{"compound": "MgY2Au", "space_group": "P4/mmm", "system": "(1 1 0)-oriented surface, 12.9 Å film", "method": "LDA", "remark": "doubtful: it includes the strain energy of another functional's geometry", "surface energy γ [J/m²]": 1.1}
{"compound": "Hf5TiN6", "space_group": "P-6m2", "system": "hafnium-site niobium (Nb(Hf)) (site 3 of 3), 1 in 20", "method": "PBEsol", "substitutional energy [eV]": 1.1}
{"compound": "LiLaPd", "space_group": "P-62m", "method": "PET-OMAD-S (machine-learned potential)", "E_form [eV atom⁻¹]": -0.5}
{"compound": "K3BP2", "space_group": "C2/c", "system": "(1 1 0)-oriented surface, 18.5 Å film", "method": "HSE06", "theoretical E_g [eV]": 2.0}
{"compound": "CsRbVF2Br4", "space_group": "I-4m2", "method": "HSE06", "max. atomic spin moment m_s [μB]": 1.005, "energy relative to the composition-weighted average of Rb2VF2Br4 and Cs2VF2Br4 in their I4/mmm forms [meV per atom]": 3.089}
{"compound": "HfZr4NbN6", "space_group": "P3m1", "system": "neutral vacant zirconium site (Va(Zr)) (site 3 of 4), 36-atom cell, from the pure elements", "method": "optB86b-vdW", "remark": "doubtful: it includes the strain energy of another functional's geometry", "ΔE_f [eV]": 2.7}
{"compound": "MnAu2Sn6", "space_group": "Immm", "system": "(0 0 1)-oriented surface, 14.3 Å film", "method": "optB86b-vdW", "remark": "doubtful", "average DOS within approximately ±0.2 eV of the Fermi level [states/eV per atom]": 0.498}
{"compound": "In3Ga2N5", "space_group": "R3m", "system": "neutral vacant indium site (Va(In)) (site 1 of 3), 30-atom cell, from the pure elements", "method": "r2SCAN+rVV10", "remark": "doubtful: it includes the strain energy of another functional's geometry", "ΔE_f [eV]": 6.3}
{"compound": "Ni2Ge", "space_group": "P-62m", "system": "germanium-site aluminum (Al(Ge)) (site 1 of 2), 1 in 9", "method": "r2SCAN", "lattice parameter a [Å]": 6.553, "c lattice constant [Å]": 2.807, "mean distance between the dopant and its 9 nearest neighbours [Å]": 2.400, "volumetric strain based on volume per atom [%]": -1.043}
{"compound": "Pd3Sn", "space_group": "R-3m", "method": "r2SCAN", "lattice parameter a [Å]": 5.665, "c lattice constant [Å]": 6.947, "density [g/cc]": 11.30, "avg. NN distance r_NN [Å]": 2.833, "mean bond length at the Sn site for 12-fold coordination [Å]": 2.834}
{"compound": "Ga4Al2As3Sb3", "space_group": "P3m1", "system": "neutral vacant aluminum site (Va(Al)) (next to 3 As and 1 Sb), 36-atom cell", "method": "r2SCAN", "mean radial displacement of the defect's first coordination shell (positive outward) [Å]": -0.137, "maximum atomic displacement in the host lattice [Å]": 0.434}
{"compound": "Pt6Ga8Ge", "space_group": "R-3", "method": "r2SCAN", "average DOS within approximately ±0.4 eV of the Fermi level [states/eV per atom]": 0.196}
{"compound": "Ga3TeSeS", "system": "2D sheet", "method": "PBEsol", "remark": "doubtful", "ionization energy [eV]": 5.2}
{"compound": "Sc3NiZn2", "space_group": "P4/mmm", "method": "PBEsol+DMFT", "theoretical E_g [eV]": 0.0}
{"compound": "V2W5C2N5", "space_group": "P3m1", "system": "Mo substituting for W (site 4 of 5), 6.67% Mo", "method": "HSE12s", "average DOS within approximately ±0.4 eV of the Fermi level [states/eV per atom]": 0.262}
{"compound": "Hf2TiSSe5", "space_group": "P3m1", "system": "sulfur-site chlorine (Cl(S)), 1 in 4", "method": "r2SCAN-L", "theoretical ε(lowest unoccupied) − ε(highest occupied) [eV]": 0.000}